Simulation summary

Calculations on PrAg3Sb2 (praseodymium silver antimonide) (P-3m1) with mTASK yield a net moment of 0.36 μB/atom.
Calculations on a freestanding sheet of CrBiS4 (chromium bismuth sulfide) with GGA-PBEsol yield a net moment of 0.34 μB/atom.